DFT results

| Formula | Symmetry | System | Functional | Result |
|---|---|---|---|---|
| SnCoF6 | Fm-3m | - | PET-OMat-S (machine-learned potential) | lowest ω_opt(Γ) (< 0 if imaginary) -55.57 cm^-1 |
| HfSrO3 | R3m | external pressure of 5 GPa | DFT (PBEsol) | lowest ω_opt(Γ) (< 0 if imaginary) 11.99 cm^-1 |
| Ru2TaTi | Fm-3m | external pressure of 12 GPa | DFT-LDA | lowest ω_opt(Γ) (< 0 if imaginary) 184.7 cm^-1 |
| Al4GaP5 | Imm2 | external pressure of 0.5 GPa | DFT (PBEsol) | lowest ω_opt(Γ) (< 0 if imaginary) 88.22 cm^-1; mean high-frequency relative permittivity 8.741; direction-averaged n(0) 2.957 |
| alpha-BiLi | - | - | MACE-MPA-0 (machine-learned potential) | lowest ω_opt(Γ) (< 0 if imaginary) 157.9 cm^-1 |
| Zn5SSe3Te | Imm2 | (001)-plane biaxial strain: +1.6% | DFT (PBE) | lowest ω_opt(Γ) (< 0 if imaginary) 47.56 cm^-1 |
| CaBaAsI | Pmm2 | - | DFT (PBEsol) | lowest ω_opt(Γ) (< 0 if imaginary) 17.36 cm^-1 |
| TiSiO4 | I41md | - | rigid-ion Morse (force field) | lowest ω_opt(Γ) (< 0 if imaginary) -48.76 cm^-1 |
| ZnHgSTe | P3m1 | - | Stillinger-Weber (force field) | lowest ω_opt(Γ) (< 0 if imaginary) 39.24 cm^-1 |
| La2ScNb | Pmm2 | - | PET-OMat-S (machine-learned potential) | lowest ω_opt(Γ) (< 0 if imaginary) 25.84 cm^-1 |
| TiSrO3 | P4mm | (001)-plane biaxial strain: -0.8% | DFT (PBEsol) | lowest ω_opt(Γ) (< 0 if imaginary) 100.3 cm^-1 |
| Al3P2As | Imm2 | - | GFN1-xTB (tight binding) | lowest ω_opt(Γ) (< 0 if imaginary) 87.78 cm^-1 |
| LiSbTe2 | P-3m1 | -1% uniaxial strain parallel to [0001] | vdW-DF-cx | lowest ω_opt(Γ) (< 0 if imaginary) 66.70 cm^-1 |
| Al3Pt2 | P-3m1 | - | MACE-MPA-0 (machine-learned potential) | lowest ω_opt(Γ) (< 0 if imaginary) 99.04 cm^-1 |
| ZnNi2Ge | Fm-3m | - | PET-OMat-S (machine-learned potential) | lowest ω_opt(Γ) (< 0 if imaginary) 140.6 cm^-1 |
| wurtzite InP | P63mc | - | GFN1-xTB (tight binding) | lowest ω_opt(Γ) (< 0 if imaginary) 46.29 cm^-1 |